Simulation summary

Within r2SCAN, WNbCSn (space group No. 187) is found to have a resistivity from phonons at 300 K (in the basal plane) of 39.98 μΩ cm, a resistivity from phonons at 300 K (along c) of 74.78 μΩ cm, an electron-phonon coupling constant λ of 0.996 and an electrons' mean free path at 300 K of 2.520 nm. Hf2MnRu (space group No. 225) (in the unit cell of Ta2MnRu) was studied in revTPSS, where its density of states within about 0.2 eV of the Fermi level equals 0.735 states/eV per atom, its mean Fermi velocity equals 4.269 10⁵ m/s and its largest spin moment on one atom equals 0.263 μB.